| compound | symmetry | system | theory | remark | result | experiment |
|---|---|---|---|---|---|---|
| KH2PO3S | Cm | - | HSE06+D3 | - | heat of formation -1.6 eV atom⁻¹ | - |
| Ba$_{2}$Pd$_{7}$ | R$\bar{3}$m, No. 166 | - | r2SCAN | - | total magnetic moment per atom 0.0 Bohr magnetons per atom | - |
| HgCd3Te4 | P-43m | - | HSE06 | - | calculated smallest direct band-gap energy E$_{g}$,dir 1.06 eV | Cd0.75Hg0.25Te (alloy, F-43m): optical gap 1.15 eV (film, electrodeposited as x = 0.72, annealed at 300 C with Hg loss, optical absorption) |
| orthorhombic ZnSnN2 | Pna21 | - | HSE06 | - | highest principal lattice thermal conductivity at 300 K from the Peierls–Boltzmann equation with the HSE06 hybrid functional 47.66 W/mK | - |
| AlMg$_{3}$Ni$_{4}$Y$_{16}$ | R3m, No. 160 | - | r2SCAN | - | average volume per atom 26 Å^3/atom | - |
| chalcopyrite As$_{2}$CdSi | - | (103)-oriented surface | r2SCAN | - | γ$_{surf}$ 0.8 J/m² | - |
| CInZr$_{2}$ MAX phase | P6$_{3}$/mmc, No. 194 | - | r2SCAN | - | lowest principal value of ρ$_{e}$-ph at 300 K from r2SCAN with any correction for spin-orbit interaction 11.35 μΩ·cm | - |
| In$_{3}$Y$_{2}$ | Fdd2, No. 43 | - | r2SCAN | - | average volume per atom 26 Å^3/atom | - |
| BrHSSr | P6$_{3}$mc, No. 186 | - | r2SCAN+rVV10 | - | heat of formation -1.5 eV atom⁻¹ | - |
| α-GeSe | Pnma | carriers: electrons, per-atom: 0.05 | PBEsol | the doped crystal may be unstable | superconducting transition temperature at a doping of 0.05 electrons per atom 1.2 K; critical temperature for superconductivity in anisotropic theory under n-type doping of 0.05 electrons per atom 1.3 K; EPC constant λ for n-type doping of 0.05 electrons/atom 0.51; Allen-Dynes logarithmic average frequency ω$_{ln}$ for n-type doping of 0.05 carriers per atom 9.2 meV | - |
| CNTi$_{4}$ | Imma, No. 74 | - | r2SCAN | - | bulk modulus 159 GPa | - |
| B$_{2}$O$_{6}$PtSr | R$\bar{3}$, No. 148 | - | r2SCAN | - | bulk modulus 128 GPa | - |
| InN$_{4}$Nb$_{3}$ | Pm$\bar{3}$m, No. 221 | - | r2SCAN, for the best-conducting or the mean polarisation | above a zero of ε1 at 2.94 eV that is too damped to count | E$_{pl}$ of the lowest plasmon mode (best-conducting or average polarization) 14.33 eV | - |
| ilmenite-type GeO$_{3}$Zn | R$\bar{3}$, No. 148 | - | rev-vdW-DF2 | - | ρ 6.12 g/cm³; energy above the lowest-energy combination of other phases 16 meV atom⁻¹ | - |
| Mo$_{3}$V | Fm$\bar{3}$m, No. 225 | - | r2SCAN | - | lowest principal value of ρ$_{e}$-ph at 300 K from r2SCAN with any correction for spin-orbit interaction 4.89 μΩ·cm | - |
| Ti2AlN | P63/mmc | spin-orbit: if heavy | r2SCAN | - | electrical resistivity of a square nanowire 8 nm wide at 300 K (r2SCAN, with any SOC correction) 29.0 μΩ·cm | - |
| Ca$_{3}$Ga$_{2}$Pd$_{2}$ | Pbcm, No. 57 | (100)-oriented surface | r2SCAN | - | workfunction 2.9 eV | - |
| CaNb$_{2}$O$_{6}$ | P2$_{1}$/c, No. 14 | - | r2SCAN | - | lattice contribution to the thermal conductivity along a at 300 K (Boltzmann transport, r2SCAN functional) 6.09 W/mK; lattice contribution to the thermal conductivity along b at 300 K (Boltzmann transport, r2SCAN meta-GGA) 3.40 W/mK; c-axis phonon thermal conductivity κ$_{ph}$ at T = 300 K (Boltzmann transport equation, r²SCAN meta-GGA) 3.59 W/mK; phonon mean free path at 50% cumulative lattice thermal conductivity at 300 K (BTE, r2SCAN) 15.4 nm; directionally averaged lattice thermal conductivity κ$_{l}$ at 300 K for a monoisotopic composition (Peierls–Boltzmann equation, r2SCAN) 4.37 W/mK; 4-phonon to total scattering rate ratio for heat-carrying modes (phonon BTE, r2SCAN, 300 K) 5.1 % | - |
| PuPb2 | I41/amd | - | r2SCAN | - | total magnetic moment per atom 0.0 Bohr magnetons per atom | - |
| Ca2Ge7O16 | P-4b2 | - | r2SCANh, of the electrons alone, at long wavelengths | - | birefringence Δn 0.002; optical refractive index 1.781 | - |
| LuCo3Be2 | P6/mmm | (20-21) surface | r2SCAN | - | workfunction 4.0 eV | - |
| Ca$_{4}$F$_{6}$O | P4$_{2}$/nmc, No. 137 | - | r2SCAN | - | ρ 3.05 g/cm³; energy above the lowest-energy combination of other phases 26 meV atom⁻¹; E$_{coh}$ per atom 5.53 eV atom⁻¹ | - |
| BaIn$_{3}$Mg | I$\bar{4}$m2, No. 119 | - | r2SCAN | - | heat of formation -0.5 eV atom⁻¹ | - |
| Cu$_{2}$HgSeSnTe$_{3}$ | Cm, No. 8 | - | HSE06 | - | calculated band gap 0.3 eV | - |